Simulation summary

- tungsten disilicide (WSi2) in #139, one H atom captured by the Si monovacancy, H coordinated by 1 W and 4 Si, vacancy formation energy included, H referenced to H2 gas and removed Si to elemental Si: r2SCAN (remark: not checked against measurements; vacancy energies converge slowly with the cell's size in this crystal) heat of solution without zero-point correction 1.63 eV, ZPE-corrected solution energy 1.65 eV
- amorphous In-Ga mixed oxide with a molar In-to-Ga ratio of 2:1, O atom (bonded to 3 In and 1 Ga; 2.90 Å from the defect) at an O vacancy holding one H (charge +1; as H on metal; the missing O was bonded to 2 In and 1 Ga; nearest metals Ga at 1.9 Å, In at 2.1 Å, In at 2.7 Å, In at 3.3 Å and In at 3.5 Å): r2SCAN (remark: such values missed their lab check; a learned potential made the glass; the sign means little, as η is near 1) C_Q(¹⁷O) -1.32 MHz, η (EFG) 0.91
- fluorine-assisted abstraction SiH4* + F* → SiH3* + HF* on Ir(211) precovered with 12.8 F per nm², lateral cell area: 1.09 nm²: harmonic transition-state theory on rev-vdW-DF2 (remark: this method missed its lab check on clean surfaces' barriers; the layer rearranges into a higher form than its reference, and a lower one may exist; a pose with a barely broken bond is lower; an adsorbed state may be short-lived; it may split as it lands) log10 of the forward rate constant in s⁻¹ at 200 °C, per site at unit coverages 7.7, log10 of the forward rate constant in s⁻¹ at 300 °C, per site at unit coverages 8.6, log10 of the forward rate constant in s⁻¹ at 400 °C, per site at unit coverages 9.3
- 1st TS of In-N scission in InN wet etching (etchant HF, water solvent, cluster model InCl2(H2O)-NHIn(OH)2(H2O)), 3 further explicit waters, etchant at 1 mol/L, a path on which the metal first binds the new group; at this point: In-F forms: ωB97M-V/SMD//B3LYP-D4 Wiberg bond order between the central In and the leaving N 0.44, charge of the central In in Knizia's intrinsic atomic orbital scheme 1.29 e, IAO charge on the leaving N -0.99 e, Wiberg bond order of the In–F bond being formed 0.12
- GaAs(110) surface without adsorbates, reaction H2O(g) → OH* + H* (dissociative adsorption; OH goes to the Ga atom and H to the As atom) at two top atoms that face each other across a trough (bare Ga and bare As), lateral cell area of 1.35 nm²: transition-state theory on RPBE//r2SCAN+rVV10 (remark: r2SCAN+rVV10 missed its lab check on barriers) log10 of the reaction rate per free site in s⁻¹ from the gas at 1 Torr and 400 °C -0.9, log10 of the reaction rate per free site in s⁻¹ from the gas at 1 Torr and 550 °C -0.3, log10 of the reaction rate per free site in s⁻¹ from the gas at 1 Torr and 700 °C 0.2, log₁₀ of the first-order rate constant for reaction from the adsorbed state, in s⁻¹, at 400 °C 7.1, log₁₀ of the first-order rate constant for reaction from the adsorbed state, in s⁻¹, at 550 °C 8.2, log₁₀ of the first-order rate constant for reaction from the adsorbed state, in s⁻¹, at 700 °C 8.9
- clean C54-TiSi2(001), C atom (bonded to H, 2 C and Ru, and to Ti of the surface) of intact adsorbed RuCp2, adsorption density 0.64 nm⁻²: RPBE ΔSCF on r2SCAN+rVV10 geometries (remark: not checked against measurements; the thin slab distorts; the surface is metastable, as it has a lower form; partly dissociated, with a bond stretched by over 18%; a bond of the surface opens) C 1s core-level shift relative to C bonded to H, 2 C and Ru in gas-phase RuCp2 (adsorbate-free surface's work function added) -1.95 eV
- aqueous cleavage of the Si-Si bond of SiF2-Si on an edge of a ten-atom silicon cage capped with H, as on a (100) face (a cluster model of silicon), by F⁻ with NH4⁺, reactants plus 3 explicit H2O, preformed etchant complex conc. 1 M, associative mechanism: ωB97M-V/C-PCM//B3LYP-D4 (remark: this method missed its lab check) largest free energy barrier at 25 °C measured from the reactants or any preceding minimum 46.9 kJ mol⁻¹, lg(k/s⁻¹) per bond from Eyring theory at 25 °C and c(preassociated etchant) = 1 mol/L 4.6
- amorphous In-Ga-Zn oxide (In:Ga:Zn = 1:2:1), Ga atom (with a share of the trapped electrons; neighbours O at 1.89, 1.92 and 1.95 Å; nearest metal Ga at 2.46 Å; 4.03 Å from the defect) at interstitial H (charge -1; as a hydroxyl; nearest metals In at 2.7 Å, In at 2.9 Å, Ga at 3.1 Å, Ga at 3.2 Å and In at 3.2 Å): LAK on r2SCAN geometries (remark: such values missed their lab check; a learned potential made the glass; metals trap two of the electrons, and in HSE06 such forms are almost never as stable as charge +1; includes a lasting rearrangement of the glass) nuclear quadrupole coupling constant C_Q of ⁷¹Ga -27.8 MHz, η (EFG) 0.63
- hydrolysis of the Si–N bond in the silicon nitride cluster model Si(NH2)3-NH2 by water in aqueous solution, alt. to lowest path found, associative mechanism, pure H₂O, 2 additional explicit H₂O: LC-ωPBE-D3(BJ)/SMD//B3LYP-D4 (remark: this method missed its lab check; ωB97M-V's Si-N barriers are far below those from measured etch rates) largest free energy barrier at 25 °C measured from the reactants or any preceding minimum 80.3 kJ mol⁻¹
- peroxyacetic acid oxidation of the Si-Si bond in Si(OH)3-Si(GeH3)3, a cluster model of SiGe, in water, 3 more waters included explicitly, 1 mol dm⁻³ etchant, oxidation proceeds stepwise: ωB97M-V/SMD//B3LYP-D4 (remark: this method missed its lab check) Gibbs free energy of the reactant complex relative to the separated reactants at 25 °C 11.2 kJ mol⁻¹, Gibbs free energy of the first transition state (Si-O bond formation and H transfer) relative to the separated reactants at 25 °C 71.5 kJ mol⁻¹, relative free energy ΔG of the adduct IM1 at 25 °C (separated reactants taken as zero) 59.3 kJ mol⁻¹, ΔG(separated reactants → adduct Int2) at 25 °C 43.6 kJ mol⁻¹, Gibbs energy of the third transition state relative to the separated reactants (Si-O forming, Si-Si breaking, O-O breaking and H transfer, 25 °C) 68.7 kJ mol⁻¹, Gibbs free energy of the product complex relative to the separated reactants at 25 °C -508.8 kJ mol⁻¹
- gaseous Zr(allyl)Cl3, name: (allyl)trichlorozirconium: binary-encounter-Bethe (BEB) theory on G0W0 levels//ωB97X-D3(BJ) (remark: not checked against measurements) maximum total electron-impact ionization cross section 22.5 Å², E(σ_max) for electron-impact ionization 70 eV
- wurtzite AlN in P63mc, Hf on Al's site next to a vacancy of Al, charge -1, spin 1/2, about C1 symmetry, nucleus: Hf with 5 N at 1.93 to 2.54 Å, part of the defect, 4.3 Å from the atom with the most spin: DD-PBE0 on HSE06 geometries Voronoi atomic spin population ρ 0.001 electrons
- the reaction CF2O* → CFO* + F* on Rh(100): r2SCAN+rVV10//rev-vdW-DF2 (remark: not checked against measurements) reaction energy at infinite separation of the adsorbed species -1.00 eV
- tantalum nitride (TaN) in #189, substitutional Ge on the N site (Ge(N)): optB86b-vdW on r2SCAN geometries (remark: not checked against measurements; may not be converged with the cell's size) dissolution energy of Ge with bulk Ge and N2 as reference states 7.15 eV
- hydroxylated monoclinic HfO2(-111), with 2.3 terminal OH and 2.3 bridging OH per nm², Zr atom (in H2O2Zr; bonded to 2 O, and to 2 O of the surface) of the adsorbed product of the step O-H* + O-Zr(OH)3* → (O)2Zr(OH)2* + H2O (earlier: ZrCl4 binds at O-H and loses Cl as HCl, then H2O replaces the grafted group's Cl with OH, releasing HCl (three times)), coverage 0.76 per nm²: r2SCAN on r2SCAN+rVV10 geometries (remark: the product may have lower forms) Bader charge on Zr in the ground state 2.57 e, Bader atomic charge q(Zr) in the core-hole final state, hole charge counted 2.64 e, core-hole-induced increase in the adsorbate's Bader electron count (overestimates CT) 0.62
- the reaction SiHCl3* → SiHCl2* + Cl* on Si-terminated CoSi2(111) precovered with 3.4 acac per nm², 1.49 nm² cell, acac: acetylacetonate: harmonic transition-state theory on r2SCAN+rVV10//rev-vdW-DF2 (remark: the same calculation in rev-vdW-DF2 missed its lab check on clean surfaces' barriers; the layer has a lower arrangement that the search missed; the barrier may be too high, as the path starts above the reactants' lowest state; counts from the reactant's rearranged layer; the top may be too high, as its layer is in a higher form than the reactant's; the barrier may be too low, as DFT didn't follow the whole path) log10(reaction probability per collision from the gas) at 300 °C, site blocking by the layer ignored -19.1
- OH-terminated α-Al2O3(0001) with 15.3 bridging OH nm⁻², band of the bend of OH bonded to three Al (the higher in wavenumber of 2 such; one mode per cell) at the reacting site after the step O-SiMe3* + AlMe3 → O-AlMe2* + SiMe4 (earlier: SiMe3(NMe2) binds at O-H and loses NMe2 as HNMe2), A_cell = 1.4 nm²: r2SCAN+rVV10 (remark: such values missed their lab check in r2SCAN+rVV10; the product may have lower forms) harmonic normal-mode frequency 1260 cm⁻¹, harmonic wavenumber after deuteration (H → D) 925 cm⁻¹
- Ag in Fm-3m, Sc on Ag's site at the coherent twin boundary on (111): PBEsol on rescaled r2SCAN geometries (VASP) (remark: not checked against measurements) E_seg at the site nearest the fault plane, negative for binding 0.008 eV, E_seg at the most stable site near the fault, negative for binding -0.004 eV
- ordered Hf0.5Zr0.5O2 in #7, complex formed by substitutional W on the Hf site and substitutional Al on the Zr site (W(Hf)–Al(Zr)), polar orthorhombic phase, Hf and Zr in alternate (001) planes, charge 0, spin 1/2, about C1 symmetry, nucleus: Hf with 7 O at 2.06 to 2.30 Å, 3.44 Å from the atom with the most spin: PBEsol on HSE06 geometries (remark: hardly checked against measurements for such a metal; the isotropic part lacks core polarization) ¹⁷⁷Hf Fermi contact hyperfine interaction 16.9 MHz, ¹⁷⁷Hf dipolar HFC A_dip (A∥ = A_iso + 2A_dip) 0.98 MHz
- Re in P63/mmc, in tension along [0001], other stresses relaxed: r2SCAN (remark: in r2SCAN the structure is unstable, or nearly so, even before it's strained) length of the most stretched Re–Re bond at 0% tensile strain 2.740 Å, length of the most stretched Re–Re bond at 1% tensile strain 2.756 Å, length of the most stretched Re–Re bond at 2.5% tensile strain 2.781 Å, length of the most stretched Re–Re bond at 5% tensile strain 2.823 Å, length of the most stretched Re–Re bond at 7.5% tensile strain 2.866 Å, length of the most stretched Re–Re bond at 10% tensile strain 2.909 Å
- pristine GaN (10-10) facet, F atom (bonded to N of the surface) of reacted SF6 (split into F3S (on N), F (on N) and 2 × F (on Ga)), adsorption density 1.01 nm⁻²: r2SCAN ΔSCF on r2SCAN+rVV10 geometries (remark: its lab check passed, but had no case like this; other products may be lower; less sure, as electrons probably drifted into a level that the hole pulls down) F 1s binding energy (referenced to the vacuum level of the adsorbate-free surface, calibrated to one measured line) 690.60 eV
- surface formed when 4.7 Cl atoms per nm² are added to clean Ge(100) with p(2×2) dimer buckling, recoil ejection of Cl from the surface, outermost Cl atom with 1 Cl-Ge bond to the surface, 4.054 eV recoil along the outward surface normal, 1.28 nm² cell, 0 K, single trajectory: r2SCAN molecular dynamics normal translational energy En of Cl at time 13.15 fs 3.02 eV, normal translational energy En of Cl at time 25.11 fs 2.04 eV, normal translational energy En of Cl at time 43.21 fs 1.13 eV, normal translational energy En of Cl at time 67.1 fs 0.65 eV, normal translational energy En of Cl at time 93.89 fs 0.44 eV
- surface step ZrCl4* + AlI2* → AlClI2* + ZrCl3* at the Al-terminated (110) facet of D0_23-type ZrAl3: RPBE//rev-vdW-DF2 (remark: this method puts whole depositions too far uphill) reaction energy at infinite separation of the adsorbed species 0.52 eV
- CH3CH(CH3)OH* → CH3CH(CH3)O* + H* on Mo(110) precovered with 5.3 Br/nm², lateral cell area: 1.12 nm²: harmonic transition-state theory on rev-vdW-DF2 (remark: this method missed its lab check on clean surfaces' barriers; any barrier to entering the layer is left out; may be too fast, as any rise to the separated fragments isn't counted) log10(reaction probability per collision from the gas) at 300 °C, site blocking by the layer ignored -0.5
- boron nitride (BN) in #186, wurtzite, uniaxial tension along [2-1-10], all other stress components relaxed: RPBE (remark: past the first instability in r2SCAN) true tensile stress at 17.5% strain 83.0 GPa, true tensile stress at 20% strain 85.6 GPa, true tensile stress at 22.5% strain 86.3 GPa, true tensile stress at 25% strain 85.6 GPa, true tensile stress at 27.5% strain 83.2 GPa
- Al(C2H5)2* + CuI* → Al(C2H5)2I* + Cu* over the Al/Cu-terminated (101) face of theta-CuAl2: optB88-vdW//rev-vdW-DF2 (remark: this method puts whole depositions too far uphill; a bond is so stretched that an adsorbate may be little more than its pieces) reaction energy at infinite separation of the adsorbed species -0.21 eV
- MgO in Fm-3m, Cr on Mg's site, charge +1, spin 3/2, about Oh symmetry, nucleus: Cr with 6 O at 2.02 Å, part of the defect and with the most spin: HSE06 (remark: transition-metal guests' couplings missed their lab check; the orbital term is left out, and may be large) smallest-magnitude principal HFCC Aii(⁵³Cr) 29.9 MHz, intermediate-magnitude principal value of the ⁵³Cr hyperfine tensor 29.9 MHz, ⁵³Cr principal hyperfine coupling constant (largest in magnitude) 29.9 MHz, core contribution to the hyperfine constant A_iso(⁵³Cr) 54.8 MHz
- NH2/OH/NH-terminated a-Si2N2O (1.7, 3.4 and 3.4 groups/nm², respectively), etch step (*O)SiF3 + HF(g) + HF(g) → *OH + HF(g) + SiF4(g) (HF breaking the last Si-O back bond, with a second HF as the proton's relay; once the site has reacted with 2 HF; the site also has a dative bond to *NH2), Si centre, initial d(Si–F) = 1.64, 1.64, 1.67 Å, d(Si–N) = 1.75 Å, d(Si–O) = 1.77 Å, breaking the bond initially 1.77 Å long, 1.18 nm² cell: RPBE//r2SCAN+rVV10 (remark: not checked against measurements; one patch of a glass that a learned potential made; one site of one small amorphous model; the reference surface relaxed to a lower form; the surface is metastable, as it has a lower form) energy of the separated products relative to the separated reactants for the best site found -1.38 eV
- SiO2(101) (α-cristobalite, 4.9 single silanols/nm²), reaction Ta-O-H* + InMe3 → Ta-O-InMe2* + CH4 (next cycle's ligand exchange; following O-H* + TaCl5 → O-TaCl4* + HCl and then O-TaCl4* + H2O → O-TaCl3(OH)* + HCl and then O-TaCl3(OH)* + H2O → O-TaCl2(OH)2* + HCl and then O-TaCl2(OH)2* + H2O → O-TaCl(OH)3* + HCl and then O-TaCl(OH)3* + H2O → O-Ta(OH)4* + HCl; the grafted Ta is bonded to one O and one OH of the surface), lateral cell size 1.63 nm²: r2SCAN+rVV10 change in slab dipole per cell along the outward normal from before to after the step, once any volatile product has left 0.11 e Å
- ScCp2 adsorbed on Sc/Si-terminated ScSi(010) (axes c < a < b): rev-vdW-DF2 closest Sc(ads)–Si(surf) contact 2.79 Å, shortest bond from adsorbate Sc to surface Sc 3.53 Å, closest C(ads)–Sc(surf) contact 2.58 Å, closest H(ads)–Sc(surf) contact 2.18 Å, max. Sc-C bond length (adsorbate) 2.55 Å, length of the longest C-C bond within the adsorbed species 1.46 Å
- pristine wurtzite ZnO(10-10), C atom (in C6H18N3Sn; bonded to 3 H and N; one of 6 alike) of the adsorbed product of the step Sn(NMe2)4 → Sn(NMe2)3* + NMe2*, adsorption density 0.75 nm⁻²: HSE06 ΔSCF on r2SCAN+rVV10 geometries (remark: its lab check passed, but had no case like this; the product may have lower forms) C 1s binding energy (referenced to the vacuum level of the adsorbate-free surface, calibrated to one measured line) 291.40 eV
- O3* dissociation to O2* + O* on PF3/Ru(0001) with 2.9 PF3 species/nm², lateral cell area: 1.02 nm²: harmonic transition-state theory on r2SCAN+rVV10//rev-vdW-DF2 (remark: the same calculation in rev-vdW-DF2 missed its lab check on clean surfaces' barriers; an adsorbed state may be short-lived; no saddle was found on the path) log₁₀(k_−1/s⁻¹), reverse step, per site with θ = 1 for each reacting adsorbate, T = 300 °C -45.3